{"formula": "gaseous TaF5(PMe3)⁻", "case": "doublet, anion of: pentafluoro(trimethylphosphine)tantalum", "xc": "ωB97X-D3(BJ)", "θ_max(F–Ta–P) [degrees]": 176}